bare Ru(0001), reaction Ta(NtBu)(NMe2)3 → Ta(NtBu)(NMe2)2* + NMe2* (Ta(NtBu)(NMe2)3 = (tert-butylimido)tris(dimethylamido)tantalum) at a full inhibitor layer of (dimethylamino)trimethylsilane (bound by SiMe3(NMe2) → SiC5H14N* + ½ H2; 1.9 per nm²), less one molecule per cell,, 1.57 nm² cell; rev-vdW-DF2//r²SCAN+rVV10 (remark: not checked against measurements; an unconfirmed saddle); transition-state energy (relative to the separated reactants) -1.55 eV; activation barrier (from the adsorbed state) 0.20 eV; shift of the transition-state energy by the inhibitor (inhibited less uninhibited surface, each at its best site) 1.36 eV
a-Al2O3 with a surface OH coverage of 7.2 per nm², reaction GaMe3 → GaMe2* + Me* (GaMe3 = trimethylgallium), simulation cell cross-section 1.11 nm²; rev-vdW-DF2//r²SCAN+rVV10 (remark: r2SCAN+rVV10 missed its lab check on barriers; one patch of a glass that a learned potential made; other bonds change too; the slab has a lower form); transition-state energy (relative to the separated reactants) 0.50 eV
amorphous SiO2 with 4.1 OH per nm², reaction O-H* + Hf(NMe2)4 → O-Hf(NMe2)3* + HNMe2 (Hf(NMe2)4 = tetrakis(dimethylamido)hafnium) at a full inhibitor layer of CF3COOH (bound by CF3COOH + OH* → C2O2F3* + H2O; 3.4 per nm²), 1.45 nm² cell; ωB97M-V//r²SCAN+rVV10 (remark: not checked against measurements; from a constrained structure, not a true saddle; one patch of a glass that a learned potential made; the slab has a lower form); transition-state energy (relative to the separated reactants) -0.07 eV; activation barrier (from the adsorbed state) 0.61 eV
a-HfO2 with a surface OH coverage of 6.7 per nm², reaction O-[C3H9Si]* + Hf(NMe2)4 → O-Hf(NMe2)3* + [C3H9Si]NMe2 (Hf(NMe2)4 = tetrakis(dimethylamido)hafnium) at a full inhibitor layer of (dimethylamino)trimethylsilane (bound by SiMe3(NMe2) + H* → SiC3H9* + C2H7N; 2.5 per nm²), less one molecule per cell,, simulation cell cross-section 1.19 nm²; r²SCAN+rVV10 (remark: not checked against measurements; from a constrained structure, not a true saddle; one patch of a glass that a learned potential made; other bonds change too); transition-state energy (relative to the separated reactants) 0.44 eV; activation barrier (from the adsorbed state) 1.48 eV
clean copper (111) surface, reaction CoCp2 → Co(C5H5)* + C5H5* (CoCp2 = bis(cyclopentadienyl)cobalt) at a full inhibitor layer of aniline (bound by aniline → C6H6N* + ½ H2; 5.4 per nm²), simulation cell cross-section 1.48 nm²; r²SCAN+rVV10 (remark: not checked against measurements; a surface atom is drawn up, over an unknown barrier; from a constrained structure, not a true saddle); transition-state energy (relative to the separated reactants) 3.53 eV; activation barrier (from the adsorbed state) 4.11 eV; shift of the transition-state energy by the inhibitor (inhibited less uninhibited surface, each at its best site) 3.37 eV
clean tungsten (110) surface, reaction CoCp2 → C10H9Co* + H* (by C-H scission; CoCp2 = bis(cyclopentadienyl)cobalt), simulation cell cross-section 1.13 nm²; optB88-vdW//r²SCAN+rVV10 (remark: r2SCAN+rVV10 missed its lab check on barriers); transition-state energy (relative to the separated reactants) -3.05 eV
bare TiN(100) surface, reaction MoOF4 → MoOF3* + F* at a full inhibitor layer of aniline (bound by aniline → C6H6N* + ½ H2; 4.5 per nm²), simulation cell cross-section 1.78 nm²; optB88-vdW//r²SCAN+rVV10 (remark: not checked against measurements; the inhibitors move aside, over an unknown barrier; the top may be a constrained point on the way into the layer); transition-state energy (relative to the separated reactants) 0.39 eV; shift of the transition-state energy by the inhibitor (inhibited less uninhibited surface, each at its best site) 3.93 eV
non-crystalline Si3N4 with 4.3 surface NH2 and 4.3 surface NH per square nanometer, reaction [C5H7O2]* + Ru(chd)(CO)3 → [C5H7O2]Ru(chd)(CO)2* + CO (Ru(chd)(CO)3 = tricarbonyl(1,3-cyclohexadiene)ruthenium) at a full inhibitor layer of acetylacetone (enol) (bound by Hacac + NH2* → C5H7O2* + NH3; 3.4 per nm²), less one molecule per cell,, simulation cell cross-section 1.16 nm²; optB88-vdW//r²SCAN+rVV10 (remark: not checked against measurements; a lower path may exist; from a constrained structure, not a true saddle; its edge-sharing tetrahedra may be unusually reactive; one patch of a glass that a learned potential made; the slab has a lower form); transition-state energy (relative to the separated reactants) 0.87 eV; activation barrier (from the adsorbed state) 1.86 eV
native cobalt oxide, modelled as wurtzite CoO(0001) with 5.7 bridging OH/nm², reaction [C4H9S]* + MoCl5 → Cl* + [C4H9S]MoCl4 at a full inhibitor layer of butanethiol (bound by BuSH + OH* → C4H9S* + H2O; 5.7 per nm²), simulation cell cross-section 1.40 nm²; optB88-vdW//r²SCAN+rVV10 (remark: not checked against measurements; a higher saddle may lie on the way; from a constrained structure, not a true saddle; its electronic state is in doubt; this method nearly closes the oxide's gap); transition-state energy (relative to the separated reactants) 1.34 eV; activation barrier (from the adsorbed state) 2.24 eV
hydroxylated m-ZrO2(-111) slab carrying 4.5 bridging OH per nm², reaction O-H* + HfCl4 → O-HfCl3* + HCl at a full inhibitor layer of aniline (bound by aniline + OH* → C6H6N* + H2O; 2.3 per nm²), less one molecule per cell,, simulation cell cross-section 1.33 nm²; rev-vdW-DF2//r²SCAN+rVV10 (remark: not checked against measurements; from a constrained structure, not a true saddle; the true top may be higher); transition-state energy (relative to the separated reactants) -1.62 eV; activation barrier (from the adsorbed state) 0.82 eV; shift of the transition-state energy by the inhibitor (inhibited less uninhibited surface, each at its best site) 0.34 eV
a-Ta2O5 with a surface OH coverage of 4.7 per nm², reaction O-H* + MoO2Cl2 → O-MoOCl2(OH)* at a full inhibitor layer of bis(dimethylamino)dimethylsilane (bound by SiMe2(NMe2)2 + H* → SiC4H12N* + C2H7N; 3.1 per nm²), less one molecule per cell,, simulation cell cross-section 1.27 nm²; rev-vdW-DF2//r²SCAN+rVV10 (remark: not checked against measurements; one patch of a glass that a learned potential made; other bonds change too; the slab has a lower form); transition-state energy (relative to the separated reactants) 0.22 eV; activation barrier (from the adsorbed state) 0.62 eV; shift of the transition-state energy by the inhibitor (inhibited less uninhibited surface, each at its best site) 1.65 eV; reaction energy (from the separated reactants to the adsorbed products) -0.60 eV